Task: estimate the ωB97M-V/C-PCM//B3LYP-D4 result for the breaking of the Si-N bond in a cluster model of SiCN, Si(CH3)3-NHSiH3, on reaction with H3PO4 in the aqueous phase (direct mechanism with no adduct intermediate, 3 additional explicit waters, etchant concentration 1 mol/L) (remark: this method missed its lab check; ωB97M-V's Si-N barriers are far below those from measured etch rates).
Answer: activation free energy at 25 °C (largest rise from the reactants or any earlier minimum) 60.9 kJ/mol and log10 of the per-bond transition state theory rate in s⁻¹ at 25 °C in 1 M etchant 2.1

Task: estimate the DLPNO-CCSD(T)/CBS//B3LYP-D4 plus ωB97M-V/SMD solvation result for the aqueous cleavage of the Ge-Ge bond of GeH3-GeH3 (a cluster model of germanium) by OH⁻ (direct mechanism with no adduct intermediate, 3 additional explicit waters, etchant concentration 1 mol/L) (remark: this method missed its lab check; ωB97M-V's barriers for Ge and SiGe are far above those from measured etch rates).
Answer: activation free energy at 25 °C (largest rise from the reactants or any earlier minimum) 105.2 kJ/mol and log10 of the per-bond transition state theory rate in s⁻¹ at 25 °C in 1 M etchant -5.6

Q: What does r²SCAN-D4/SMD//B3LYP-D4 give for the aqueous cleavage of the Ta-N bond of TaO(OH)2-NHTaO(OH)2 (a cluster model of the oxidised surface of a nitride of Ta) by acid hydrolysis with H3O⁺ (3 further explicit waters, etchant at 1 mol/L, hydrolysis) (remark: this method missed its lab check; the metal has fewer neighbors than in many solids, so may react far more easily than its film; the metal may hold too few waters; ωB97M-V's barriers on metals are below measured ones; forms with a further bridge, which can be much lower, were left out)?
A: The activation free energy at 25 °C (largest rise from the reactants or any earlier minimum) is 40.0 kJ/mol and the log10 of the per-bond transition state theory rate in s⁻¹ at 25 °C in 1 M etchant is 5.8.

Task: estimate the LC-ωPBE-D3(BJ)/SMD//B3LYP-D4 result for water-induced Ge–O bond scission in the SiGe-oxide model cluster Ge(OH)3-OSiH3 in aqueous media (3 additional explicit water molecules, pure water, associative pathway, not the lowest one found) (remark: this method missed its lab check).
Answer: activation free energy at 25 °C (largest rise from the reactants or any earlier minimum) 54.7 kJ/mol

Q: What does LC-ωPBE-D3(BJ)/SMD//B3LYP-D4 give for the aqueous cleavage of the Si-O bond of SiH(OSiH3)2-OSiH3 (a cluster model of hydrogen silsesquioxane) by OH⁻ (3 further explicit waters, etchant at 1 mol/L, associative path) (remark: this method missed its lab check)?
A: The activation free energy at 25 °C (largest rise from the reactants or any earlier minimum) is 46.0 kJ/mol and the log10 of the per-bond transition state theory rate in s⁻¹ at 25 °C in 1 M etchant is 4.7.

Task: estimate the PBE0-D3(BJ)/SMD//B3LYP-D4 result for aqueous silicon–hydrogen bond oxidation in the Si(SiH3)3–H cluster model of Si with H2O2 as the oxidizer (3 additional explicit water molecules, 1 M etchant, single-step oxidation, alternative to the lowest pathway found) (remark: this method missed its lab check; a closed shell was kept, though an open one is lower).
Answer: activation free energy at 25 °C (largest rise from the reactants or any earlier minimum) 141.9 kJ/mol

Task: estimate the r²SCAN-D4/SMD//B3LYP-D4 result for the aqueous cleavage of the Si-N bond of Si(CH3)(NH2)2-NHSiH3 (a cluster model of SiCN) by OH⁻ (3 further explicit waters, etchant at 1 mol/L, associative path) (remark: this method missed its lab check; ωB97M-V's Si-N barriers are far below those from measured etch rates).
Answer: activation free energy at 25 °C (largest rise from the reactants or any earlier minimum) 63.6 kJ/mol and log10 of the per-bond transition state theory rate in s⁻¹ at 25 °C in 1 M etchant 1.7

Q: What does DLPNO-CCSD(T)/CBS//B3LYP-D4 plus ωB97M-V/SMD solvation give for hydrolytic Si–N scission by liquid H2O in a Si(OH)3-NHSiH3 cluster representing silicon nitride (associative mechanism, in pure water, 3 extra water molecules treated explicitly) (remark: this method missed its lab check; ωB97M-V's Si-N barriers are far below those from measured etch rates)?
A: The activation free energy at 25 °C (largest rise from the reactants or any earlier minimum) is 98.4 kJ/mol and the common logarithm of the transition-state theory (TST) rate per bond per second in pure water at 25 °C is -4.4.

Task: estimate the PBE0-D3(BJ)/SMD//B3LYP-D4 result for Si–O bond cleavage in Si(OH)3-OAl(OH)2(H2O) (aluminum silicate cluster model) by OH⁻ in aqueous solution (with 3 extra explicit water molecules and 1 M etchant, via an associative route) (remark: this method missed its lab check; the metal has fewer neighbors than in many solids, so may react far more easily than its film; the metal may hold too few waters; forms with a further bridge, which can be much lower, were left out).
Answer: activation free energy at 25 °C (largest rise from the reactants or any earlier minimum) 113.8 kJ/mol and log10 of the per-bond transition state theory rate in s⁻¹ at 25 °C in 1 M etchant -7.1

Task: estimate the PBE0-D3(BJ)/SMD//B3LYP-D4 result for the aqueous cleavage of the Sn-O bond of Sn(OH)3-OSn(OH)2CH3 (a cluster model of a tin-oxo resist) by OH⁻ (3 further explicit waters, etchant at 1 mol/L, hydrolysis) (remark: this method missed its lab check; the metal has fewer neighbors than in many solids, so may react far more easily than its film; the metal may hold too few waters; ωB97M-V's barriers on metals are below measured ones; forms with a further bridge, which can be much lower, were left out).
Answer: activation free energy at 25 °C (largest rise from the reactants or any earlier minimum) 22.5 kJ/mol and log10 of the per-bond transition state theory rate in s⁻¹ at 25 °C in 1 M etchant 8.9

Q: What does DLPNO-CCSD(T)/CBS//B3LYP-D4 plus ωB97M-V/SMD solvation give for the rupture of the Si–Si bond in SiH(SiH3)(OH)-SiH3 (a cluster representing silicon) by hydrolysis in aqueous medium with H3PO4 as promoter (plus 3 explicit H2O, etchant conc. 1 M, proceeding directly with no adduct on a path other than the lowest found) (remark: this method missed its lab check)?
A: The activation free energy at 25 °C (largest rise from the reactants or any earlier minimum) is 129.3 kJ/mol.

Task: estimate the r²SCAN-D4/SMD//B3LYP-D4 result for water-induced Ge–H bond scission in the Ge(GeH3)2F–H cluster model of Ge in aqueous media (associative mechanism, in pure water, 3 extra water molecules treated explicitly) (remark: this method missed its lab check; ωB97M-V's barriers for Ge and SiGe are far above those from measured etch rates).
Answer: activation free energy at 25 °C (largest rise from the reactants or any earlier minimum) 112.7 kJ/mol and common logarithm of the transition-state theory (TST) rate per bond per second in pure water at 25 °C -7.0